r2SCAN-D4//ωB97X-D3(BJ) run on dissociative attachment of a free electron to SbO₂Cl (gas phase, products SbO₂⁻ and Cl) (remark: not checked against measurements) finished: thermochemical threshold E_th(0 K) = -0.82 eV
ωB97M-V//ωB97X-D3(BJ) run on gas-phase ion-pair process e⁻ + Mo(PF₃)₃ → Mo(PF₃)₂⁺ + PF₃⁻ + e⁻ (remark: not checked against measurements; a ground state's spin is unsure) finished: thermochemical threshold E_th(0 K) = 9.52 eV
r2SCAN-D4//ωB97X-D3(BJ) run on gas-phase dissociative electron attachment e⁻ + WCl5(PMe3) → WCl4(PMe3)⁻ + Cl (remark: not checked against measurements) finished: thermochemical threshold E_th(0 K) = 0.94 eV
CCSD(T)//ωB97X-D3(BJ) run on the gas-phase dissociative ionization e⁻ + CH2ClCH2Cl → CH2ClCHCl⁺ + H + 2 e⁻, parent molecule: 1,2-dichloroethane finished: thermochemical threshold E_th(0 K) = 12.32 eV
B2GP-PLYP-D3(BJ)//ωB97X-D3(BJ) run on gas-phase dissociative electron attachment e⁻ + ZrCp(NMe2) → ZrCp + NMe2⁻ (remark: not checked against measurements; a ground state's spin is unsure) finished: thermochemical threshold E_th(0 K) = 3.55 eV
ωB97M-V//ωB97X-D3(BJ) run on electron-impact production of Cl⁺ from gaseous NiCl with neutral Ni and 2 free electrons in the final state (remark: not checked against measurements; the double hybrid and the other functionals disagree; an electronic state is unsure) finished: thermochemical threshold E_th(0 K) = 16.99 eV
PBE0-D3(BJ)//ωB97X-D3(BJ) run on gas-phase dissociative electron attachment e⁻ + SnMe(SiH3) → SnMe + SiH3⁻ (remark: not checked against measurements) finished: thermochemical threshold E_th(0 K) = 0.85 eV
CCSD(T)//ωB97X-D3(BJ) run on gas-phase dissociative ionization e⁻ + GaMe3(PH3) → GaMe2(PH3) + CH3⁺ + 2 e⁻ (remark: not checked against measurements) finished: thermochemical threshold E_th(0 K) = 13.08 eV